TiTaC2 [I41/amd, No. 141], temperature: 1600 / PET-MAD / thermal expansion anisotropy (α_max − α_min along the cell axes) from 300 K to 1600 K in MD with a universal potential: 0.6 ×10⁻⁶ K⁻¹